Calculated properties

compound & space group & method & D$_{calc}$ [g/cm^3] & avg. NN distance r$_{NN}$ [Å] & unit-cell parameter a [Å] & lattice parameter b [Å] & lattice parameter c [Å] & ∠(a, c) of the conventional cell [degrees] \\
\hline
Co-Cu-Au-In compound CoCu$_3$Au$_4$In$_4$ & P2/m & DFT-r2SCAN & 10.98 & 2.616 & 5.573 & 6.728 & 6.041 & 91.47 \\